DFT results

ordered ScIn<sub>0.5</sub>Ga<sub>0.5</sub>O<sub>3</sub> in #8 by SevenNet-0+D3(BJ) (machine-learned potential) => formation energy -2.65 eV/atom
SnGeO4 in Cmmm, +1.5% uniaxial strain along [010] by r2SCAN => calculated band gap 1.66 eV
Na<sub>3</sub>Bi in #225 by PET-OMat-S (machine-learned potential) => shear modulus (Hill average) 7.61 GPa, Young's modulus (Hill average) 20.11 GPa, elastic constant C11 20.69 GPa, elastic constant C12 17.83 GPa, elastic constant C44 19.07 GPa, Poisson's ratio (Hill average) 0.322
CaMn<sub>2</sub>SbBi in #156, uniaxial [11-20] strain of -1.6% by PBEsol => calculated band gap 0.00 eV
ordered MgSn<sub>0.5</sub>Ge<sub>0.5</sub>O<sub>3</sub> in #146 by PBEsol (remark: doubtful: it includes the strain energy of another functional's geometry) => formation energy -2.22 eV/atom
Mg5LaY4 in P4/mmm by r2SCAN => density of states within about 0.2 eV of the Fermi level 1.143 states/eV per atom
MoSe<sub>2</sub>, sheet, -1% equibiaxial in-plane strain by GFN1-xTB (tight binding) => lowest optical phonon at the zone centre (negative if imaginary) 142.2 cm⁻¹
HgZnS2 in P3m1 by Stillinger-Weber (force field) => lowest optical phonon at the zone centre (negative if imaginary) 74.43 cm⁻¹
Ta<sub>5</sub>HfC<sub>6</sub> in #164 by PBE => density 13.99 g/cm³, mean distance to the nearest neighbour 2.245 Å, lattice constant a 3.185 Å, lattice constant c 15.60 Å, mean distance from the Hf site to its 6 nearest neighbours 2.300 Å
ZrGe3O8 in C2/m, at 6 GPa by PBE => mean electron effective mass 0.29 m_e
L12 Pt<sub>3</sub>Ga in #221 by revTPSS => calculated band gap 0.00 eV
alpha-quartz-type GaAsO4 in P3121, -0.8% uniaxial strain along [11-20] by PBEsol (remark: doubtful) => hole mass (harmonic mean over directions) 3.485 m_e